Calculations on wurtzite zinc sulfide ((11-20)-plane biaxial strain: +3%) with DFT (PBEsol) yield a strain normal to the (11-20) plane of -2.239 %. With hybrid DFT (HSE06), we obtain for MgHfN2 (P3m1, No. 156) ((11-20)-plane biaxial strain: -0.5%) a strain normal to the (11-20) plane of 0.287 %. Calculations on GaAl3N2P2 (P3m1, No. 156) ((11-20)-plane biaxial strain: -0.75%) with DFT (r2SCAN) yield a strain normal to the (11-20) plane of 0.582 %. Calculations on MgCdZn2O4 (R3m, No. 160) ((11-20)-plane biaxial strain: +2%) with DFT (r2SCAN) yield a strain normal to the (11-20) plane of -1.890 %. With hybrid DFT (HSE06), we obtain for Cs2La2TeSe3 (P3m1, No. 156) ((11-20)-plane biaxial strain: +1%) a strain normal to the (11-20) plane of -0.662 %. Calculations on Mg3N2 (P-3m1) (-3% biaxial strain in the (11-20) plane) with hybrid DFT (HSE06) yield a strain normal to the (11-20) plane of 2.229 %. With hybrid DFT (HSE06), we obtain for BiNi2GaO6 (R3, No. 146) ((11-20)-plane biaxial strain: -1.2%) a strain normal to the (11-20) plane of 1.002 %. With DFT (r2SCAN), we obtain for NiAs-type IrSn (P63/mmc) (-1.5% biaxial strain in the (11-20) plane) a strain normal to the (11-20) plane of 1.833 %. Calculations on corundum-type Mg4Ta2O9 ((11-20)-plane biaxial strain: -2%) with DFT (PBEsol) yield a strain normal to the (11-20) plane of 1.482 %.